When Sc2In2AlN5 (space group R-3m) is calculated with DFT-r2SCAN (remark: without LO-TO splitting), the highest Γ-point phonon frequency is 681 1/cm.
We ran PET-OMat-S (machine-learned potential) on ScAlO3 (scandium aluminate) (space group R3c) (remark: without LO-TO splitting) and found that its highest Γ-point phonon frequency is 681 1/cm.